Within r2SCAN with semicore states, an In atom (bonded to 5 O at 2.04 to 2.37 Å) in melt-quenched amorphous InGaZnO4 (quench rate 3 K/ps) (undefected host, quenched structure no. 1) (remark: such values missed their lab check, which had only other elements; a learned potential made the glass) is found to have a ¹¹⁵In quadrupole coupling C_Q (eQV_zz/h) of -351 MHz.